Calculated properties

compound; symmetry; system; method; remark; isotropic ⁴⁷Ti hyperfine coupling a [MHz]
rutile TiO2; P42/mnm, no. 136; H_i defect, charge 0, spin 1/2, about C1 symmetry, nucleus: Ti with 6 O at 1.91 to 2.00 Å, 3.5 Å from the atom with the most spin; DFT-HSE06; "hardly checked against measurements for such a metal; much of the isotropic part may be the PAW potential's error; the orbital term is left out, and may be large"; -3.43